DFT results

With TASK, we obtain for an O vacancy with added H near the interface of amorphous HfO2 on amorphous SiO2 (1.2 Å into the amorphous HfO2 from interface 1) (remark: one site in one model; a metastable level in HSE06; the passivant doesn't stay bonded at the defect; includes a wider rearrangement of the stack; the same calculation in HSE06 missed its lab check) a (+3/+2) charge transition level above the VBM of amorphous HfO<sub>2</sub> of 4.24 eV.